Computed values

Task: estimate the optB88-vdW result for a neutral Sn vacancy (site 2 of 2) in Cd3ZnSn2O8 [Pm] (28-atom cell).
Answer: net spin magnetic moment per cell 4 μ_B and largest on-site spin moment 0.769 μ_B